DFT results

Compound; Space group; Case; Theory; Result
BaPd4Ga6; P-6m2; (11-20) surface; r²SCAN; electron work function 3.81 eV
Pm4HgS2; R-3m; -; r2SCAN+rVV10, from the optical spectrum; Drude plasma energy ħω_p 2.40 eV
HoRh3Ge7(11-26) slab; R-3c; -; r2SCAN+rVV10; electron work function 4.60 eV
MgSnP2; I-42d; temperature: 600, bands: hse06, doping: 21; Boltzmann transport with scattering in proportion to the density of states (r2SCAN's bands fitted to HSE06's, with spin-orbit coupling); "thermopower at 600 K for electron doping of 10²¹ cm⁻³ in the DOS scattering model -8 uV/K; thermoelectric power for 10²¹ holes/cm³ at 600 K assuming a relaxation time inversely proportional to the density of states 62 uV/K"
Nb8Re; I4/mmm; -; r²SCAN; mean atomic volume 17.6 Å3/atom
SrZn2O3; Cmc21; -; TASK; calculated TASK lowest direct band gap minus fundamental band gap 0.00 eV
PrSeBr; P21/c; -; a photodiode's simulation (drift-diffusion, with HSE06's gap and AMSET on r2SCAN's bands); "photodiode cut-off frequency 0.76 GHz; bandwidth × quantum efficiency 0.76 GHz; photodiode saturation current density 56.4 A/cm²; quantum efficiency at a wavelength of 355 nm 100 %"
ScSnH; P-6m2; -; r²SCAN; "ρ_calc 5.60 g/cc; decomposition energy (negative if stable) -4 meV/atom; cohesive energy 3.82 eV/atom; density of states at the Fermi level 0.22 per eV per atom"